First-principles data

rock salt PbTe, (001) surface plane, 6.4-Å-thick slab | HSE06 hybrid DFT (remark: doubtful: the k-points may have missed a band edge, or a crossing of bands) | ionization potential 4.70 eV [expt.: PbTe (Fm-3m): ionisation energy = 5 eV (photoemission threshold)]
ordered InSe₀.₇₅S₀.₂₅ (P3m1), Va_S⁰, 32-atom simulation cell, with respect to the elemental phases | PBE+D3 (remark: doubtful: it includes the strain energy of another functional's geometry) | formation energy 2.69 eV
TiPtSiGe (Pmn2₁), (100) surface plane, 5.5-Å-thick slab | DFT-LDA (remark: doubtful: it includes the strain energy of another functional's geometry) | surface energy 1.85 J/m²
Cs2GeCS (P-6m2) | DFT (PBEsol) (remark: without LO-TO splitting) | highest zone-center phonon frequency 434 cm⁻¹
ScAl₅N₆ (P31m) | mBJ | mean electron effective mass 1.64 electron masses
CoNiCuAl₃ (Amm2) | DFT (PBEsol) | volume 11.9 Å³ per atom
Sn2GeSi5 (Cm), neutral Si-on-Sn antisite (site 2 of 4), 48-atom cell | r2SCAN meta-GGA | theoretical gap between filled and empty levels 0.000 eV
Ga₂NAs (P3m1), (11-20) surface plane, 7.3-Å-thick slab | RPBE | electron affinity 4.30 eV
Ga2CS (P3m1), neutral Ga vacancy (3-fold site), under +2% of biaxial strain in the (0001) plane (on the ordered crystal's own axes), 36-atom cell | PBE+D3 (remark: doubtful) | net spin moment of the cell 0.500 μB | largest spin moment on one atom 0.117 μB
Co (Fm-3m), (001) surface, 19.0 Å film | DFT (PBEsol) | surface energy 3.00 J/m² [expt.: Co (Fm-3m): mean surface energy = 1.95 J/m² (solid-vapour, near melting point)]
CuAgBr₂ (P-4m2) | DFT (PBEsol) (remark: doubtful: the cell and its end members may not have kept one structure) | energy of mixing from AgBr and CuBr in the F-43m structure 5.466 meV/atom
ZnSnO₃ (C2/m), (100) surface plane, 12.6-Å-thick slab | HSE06@PBE | ionization potential 7.59 eV
Mg₆ZnCdS₈ (P-1) | DFT (PBEsol) (remark: doubtful: it relaxed to a cell whose proportions differ from the given one's by over 8%) | hole mass (harmonic mean over directions) 0.678 m_e | energy of mixing from Mg3ZnS4 and Mg3CdS4 in the C2/m structure 3.727 meV/atom
HfNbC₂ (P-6m2), (11-20) surface plane, 9.6-Å-thick slab | DFT (PBE) | surface energy 3.33 J/m²
AlPO₄ (P2₁), (001) surface plane, 9.0-Å-thick slab | PBE+D3 (remark: doubtful: it includes the strain energy of another functional's geometry) | surface energy 1.00 J/m²
InGaZnO4 (R3m), (11-20) surface, 6.7 Å film | SevenNet-0+D3(BJ) (machine-learned potential) | surface energy 1.19 J/m²